DFT results

PET-OMat-S (machine-learned potential) gives Hg2Mg2SeTe3 (P3m1) a bulk modulus of 35 GPa. DFT-r2SCAN gives AlBa₂SiP (P2₁/m) a bulk modulus of 31 GPa. MACE-MPA-0 (machine-learned potential) predicts that InCu₂O₄ (I4₁/a) has a bulk modulus of 136 GPa. PET-OMat-S (machine-learned potential) predicts that InHgPSe (R3m) has a bulk modulus of 48 GPa. PET-OMat-S (machine-learned potential) predicts that KVBr6 (F-43m) has a bulk modulus of 7 GPa. DFT-PBEsol predicts that Rh3Pt2Ni (C2/m) has a bulk modulus of 276 GPa. DFT-PBEsol predicts that Ba₃AsClBr₂ (P4/mmm) (fixed Sr₃AsClBr₂ cell) has a bulk modulus of 57 GPa. DFT-PBEsol gives RhGe₂ (Fm3̄m) a bulk modulus of 142 GPa. Experiment gives unstrained PbO (massicot, Pbcm) a bulk modulus of 22.7 GPa (single crystal, isothermal, single-crystal XRD compression). N12 predicts that PbO (Fm3̄m) (fixed BaO cell) has a bulk modulus of 39 GPa. DFT-PBEsol gives GaInBi₂C₂O₂ (P3m1) (fixed Y₂InGaC₂O₂ cell) a bulk modulus of 188 GPa. SOGGA gives IrW₃ (Pm3̄n) a bulk modulus of 349 GPa. DFT-PBEsol predicts that ZrCaSeO₆ (P312) has a bulk modulus of 105 GPa. MACE-MPA-0 (machine-learned potential) gives Mo₅W₄Nb (P4/mmm) a bulk modulus of 326 GPa. DFT-PBEsol gives ThLi₂As₂ (P3̄m1) a bulk modulus of 56 GPa. DFT-PBEsol gives Ru₄TiGe₃ (I4/mmm) a bulk modulus of 243 GPa. SevenNet-0 (machine-learned potential) gives ZrCu₄S₄ (I4̄2m) a bulk modulus of 78 GPa. PET-OMat-S (machine-learned potential) gives Pt₄FeMn₃ (P2/m) a bulk modulus of 163 GPa. MACE-MPA-0 (machine-learned potential) gives Mn₅B₃ (I4/mcm) a bulk modulus of 246 GPa. MACE-MPA-0 (machine-learned potential) gives Pb₇Gd₃ (Cmmm) a bulk modulus of 47 GPa. vdW-DF-C09 predicts that LuCuO2 (R-3m) has a bulk modulus of 132 GPa. DFT-PBEsol predicts that AuBa₂LiAs₂ (P6̄m2) has a bulk modulus of 49 GPa. PET-MAD-S 1.6+D3(BJ) (machine-learned potential) predicts that SnW₂S₅Te (Cm) (remark: doubtful: it relaxed to a cell whose proportions differ from the given one's by over 8%) has a bulk modulus of 44 GPa. PET-OMat-S (machine-learned potential) predicts that CsRhS2 (R-3m) has a bulk modulus of 60 GPa. DFT-PBEsol predicts that MgAu₂Gd (Fm3̄m) (fixed GdAu₂Li cell) has a bulk modulus of 105 GPa. DFT-r2SCAN gives PtU₂C₂ (I4/mmm) (remark: doubtful) a bulk modulus of 156 GPa. PET-OMAD-S (machine-learned potential) gives Ga₃InN₂As₂ (Cmm2) a bulk modulus of 96 GPa. MACE-MPA-0 (machine-learned potential) gives CaMg5ZnCu (C2/m) a bulk modulus of 35 GPa. PET-OMat-S (machine-learned potential) predicts that AlInGa₃N₅ (R3m) has a bulk modulus of 201 GPa. DFT-PBEsol gives Mg3HgSe4 (Pmm2) (on the lattice of Cd3HgSe4) a bulk modulus of 37 GPa. MACE-MPA-0 (machine-learned potential) gives In₃AlAu₂Ag₁₀ (Pmmm) a bulk modulus of 80 GPa. DFT-r2SCAN predicts that CaTeO₄ (I4₁/a) has a bulk modulus of 87 GPa. PET-OMat-S (machine-learned potential) predicts that Al₆AgCo₅ (Cmmm) has a bulk modulus of 154 GPa.